First-principles data

According to r2SCAN+D3(BJ)-ATM, CdSnZn<sub>2</sub>Te<sub>4</sub> in No. 82 (+0.75% uniaxial strain along [001]) has an E(ε) − E(0) of 0.096 meV per atom and a σ (uniaxial, tension positive) of 0.121 GPa.
At the r2SCAN level, TiSi<sub>3</sub>C<sub>4</sub> in No. 38 (+2.25% uniaxial strain along [010], other dimensions held) shows an E(ε) − E(0) of 6.666 meV per atom and a σ (uniaxial, tension positive) of 8.543 GPa.
At the r2SCAN level, Ta<sub>2</sub>O<sub>5</sub> (tantalum pentoxide) in No. 65 (+1.2% shear strain between [100] and [010]) shows an E(ε) − E(0) of 0.095 meV per atom and a τ<sub>shear</sub> of 0.184 GPa.
According to PET-OMat-S (machine-learned potential), Na<sub>2</sub>TaBiO<sub>6</sub> in No. 146 (+0.8% biaxial strain in the (0001) plane) has an E(ε) − E(0) of 1.023 meV per atom and a mean in-plane normal stress in the tension-positive convention of 1.694 GPa.
According to rVV10, In2Bi2Se5 in P-3m1 (-4.5% biaxial strain in the (0001) plane) has an E(ε) − E(0) of 26.81 meV per atom and a mean in-plane normal stress in the tension-positive convention of -3.423 GPa.
At the LDA level, SrClBr in No. 166 (+1% biaxial strain in the (11-20) plane, other dimensions held) shows an E(ε) − E(0) of 1.273 meV per atom and a mean in-plane normal stress in the tension-positive convention of 0.811 GPa.
At the MACE-MPA-0 (machine-learned potential) level, orthorhombic Rb3KCl4F4 in Amm2 ([001]–[100] shear strain: +5.4%) shows an E(ε) − E(0) of 0.336 meV per atom and a τ<sub>shear</sub> of 0.088 GPa.
According to WC, scheelite-type ScVO4 in I41/a (+1.5% biaxial strain in the (001) plane, other dimensions held) has an E(ε) − E(0) of 6.181 meV per atom and a mean in-plane normal stress in the tension-positive convention of 6.171 GPa.
At the r2SCAN+SOC level, ZrHfNbN<sub>3</sub> in No. 156 (-2.25% biaxial strain in the (0001) plane) (remark: doubtful) shows an E(ε) − E(0) of 17.45 meV per atom.
According to PET-OMAD-S (machine-learned potential), KAuO<sub>2</sub> (potassium aurate) in No. 63 (+1.5% biaxial strain in the (001) plane, other dimensions held) has an E(ε) − E(0) of 1.811 meV per atom and a mean in-plane normal stress in the tension-positive convention of 0.964 GPa.
At the rigid-ion Morse (force field) level, NiAs-type barium oxide (+2% biaxial strain in the (10-10) plane, other dimensions held) shows an E(ε) − E(0) of 6.888 meV per atom and a mean in-plane normal stress in the tension-positive convention of 2.528 GPa.
At the MACE-MPA-0 (machine-learned potential) level, Ti<sub>3</sub>Ir<sub>2</sub>NiAl<sub>3</sub> in No. 189 (+4.5% biaxial strain in the (0001) plane) shows an E(ε) − E(0) of 40.98 meV per atom and a mean in-plane normal stress in the tension-positive convention of 9.617 GPa.
According to r2SCAN, wurtzite indium arsenide in No. 186 (+1.6% uniaxial strain along [0001]) has an E(ε) − E(0) of 2.287 meV per atom and a σ (uniaxial, tension positive) of 1.595 GPa.
At the SCAN+rVV10 level, ScSnSbTe<sub>4</sub> in No. 160 (+2% uniaxial strain along [0001], other dimensions held) shows an E(ε) − E(0) of 1.852 meV per atom and a σ (uniaxial, tension positive) of 0.793 GPa.
At the HSE06 level, Cu<sub>2</sub>HgSnSe<sub>3</sub>Te in No. 8 (-0.5% biaxial strain in the (010) plane) shows an E(ε) − E(0) of 0.393 meV per atom and a mean in-plane normal stress in the tension-positive convention of -0.481 GPa.
According to r2SCAN, 8H-zinc sulfide (-1.2% biaxial strain in the (10-10) plane) has an E(ε) − E(0) of 2.503 meV per atom and a mean in-plane normal stress in the tension-positive convention of -1.718 GPa.
At the r2SCAN level, Cd<sub>5</sub>STe<sub>4</sub> in No. 82 (+2.25% shear strain between [001] and [110]) shows an E(ε) − E(0) of 1.084 meV per atom and a τ<sub>shear</sub> of 0.468 GPa.
According to PBEsol, spinel CdIn2O4 in Fd-3m (+0.5% uniaxial strain along [001]) has an E(ε) − E(0) of 0.090 meV per atom and a σ (uniaxial, tension positive) of 0.421 GPa.
At the BEEF-vdW level, NaGaAs in No. 12 (-1% biaxial strain in the (001) plane) shows an E(ε) − E(0) of 1.209 meV per atom and a mean in-plane normal stress in the tension-positive convention of -0.698 GPa.
At the rev-vdW-DF2 level, γ′-GaSe in R-3m (-4.5% biaxial strain in the (0001) plane) shows an E(ε) − E(0) of 38.77 meV per atom and a mean in-plane normal stress in the tension-positive convention of -5.735 GPa.
At the PBEsol level, Li<sub>4</sub>RaSb<sub>2</sub> in No. 166 (+1% biaxial strain in the (0001) plane) shows an E(ε) − E(0) of 1.207 meV per atom and a mean in-plane normal stress in the tension-positive convention of 0.761 GPa.
According to PET-MAD-S 1.6 (machine-learned potential), CdHg<sub>3</sub>Te<sub>4</sub> in No. 38 (+1.8% shear strain between [001] and [100]) has an E(ε) − E(0) of 0.642 meV per atom and a τ<sub>shear</sub> of 0.326 GPa.
At the r2SCAN level, Sr<sub>5</sub>MgO<sub>6</sub> in No. 12 (+1% biaxial strain in the (100) plane) shows an E(ε) − E(0) of 1.924 meV per atom and a mean in-plane normal stress in the tension-positive convention of 1.909 GPa.
At the PET-OMAD-S (machine-learned potential) level, Zn<sub>2</sub>SnSiAs<sub>4</sub> in No. 121 (+1.6% biaxial strain in the (001) plane) shows an E(ε) − E(0) of 3.097 meV per atom and a mean in-plane normal stress in the tension-positive convention of 1.324 GPa.